Simulation summary

rhombohedral PbCdSSe (R3m, rhombohedral), neutral V_Pb, 28-site supercell by rVV10 => mean outward shift of the defect site's first shell of neighbours -0.414 Å, largest shift of a host atom 0.427 Å